{"compound": "CeRuPO", "space_group": "P4/nmm", "system": "N substituting for O, 12.5% N", "method": "GGA-PBEsol", "remark": "doubtful", "total spin moment per cell [Bohr magnetons]": 3.32}
{"compound": "trigonal ordered Hf0.5Zr0.5S1.5Se0.5", "space_group": "P3m1", "system": "As_S (site 1 of 3), 1 out of 12", "method": "HSE06 hybrid DFT", "remark": "doubtful", "total spin moment per cell [Bohr magnetons]": 0.500, "maximum local spin moment [Bohr magnetons]": 0.148}
{"compound": "orthorhombic K2AgAs", "space_group": "Cmcm", "system": "Sn_As, 12.5% Sn-doped", "method": "GGA-PBEsol", "total spin moment per cell [Bohr magnetons]": 1, "maximum local spin moment [Bohr magnetons]": 0.226}
{"compound": "monoclinic GaB4P5", "space_group": "Cm", "system": "V_P^0 (site 1 of 5), 30-atom host supercell", "method": "GGA-PBEsol", "remark": "doubtful: the moment doesn't fit the electron count, so bands are partly filled on this k-mesh", "total spin moment per cell [Bohr magnetons]": 0.669, "maximum local spin moment [Bohr magnetons]": 0.118}
{"compound": "monoclinic ordered Sc0.5Al0.5N", "space_group": "Cm", "system": "Ti_Sc (site 3 of 3), 1 out of 6", "method": "TPSS", "total spin moment per cell [Bohr magnetons]": 1, "maximum local spin moment [Bohr magnetons]": 0.521}
{"compound": "rhombohedral NiO", "space_group": "R-3m", "system": "V_O^0, 28-atom host supercell", "method": "GGA-PBEsol", "total spin moment per cell [Bohr magnetons]": 0.000, "maximum local spin moment [Bohr magnetons]": 1.254}
{"compound": "orthorhombic NaMgVO4", "space_group": "Cmcm", "system": "v_V^0, 28-atom host supercell", "method": "GGA-PBEsol", "remark": "doubtful: the cell, or its vacuum, may be too small for this result", "total spin moment per cell [Bohr magnetons]": 1, "maximum local spin moment [Bohr magnetons]": 0.304}
{"compound": "chalcopyrite AgAlTe2", "system": "Sn_Al, 10% Sn-doped", "method": "vdW-DF", "remark": "doubtful: the moment doesn't fit the electron count, so bands are partly filled on this k-mesh", "total spin moment per cell [Bohr magnetons]": 0.750, "maximum local spin moment [Bohr magnetons]": 0.117}